1. a single Rh adatom at a B step (with a triangular microfacet) of Pd(111): DFT-PBEsol (remark: the adatom is metastable, as it's lower once it enters or rearranges the surface) energy at the step's foot relative to the terrace -1.091 eV
2. a single Rh adatom at a B step (with a triangular microfacet) of Pt(111): r²SCAN+rVV10 (remark: functionals disagree on its spin; the slab's magnetism may be an artefact) energy at the step's foot relative to the terrace -0.914 eV
3. adsorbed Zr monomer at a type-B step (triangular microfacet) on Cu(111): RPBE (remark: the adatom is metastable, as it's lower once it enters or rearranges the surface) energy at the step's foot relative to the terrace -1.001 eV
4. Sb monomer at a close-packed step on Rh(100): r²SCAN+rVV10 (remark: the program warned about an electronic state; the slab's magnetism may be an artefact) energy at the step's foot relative to the terrace -0.213 eV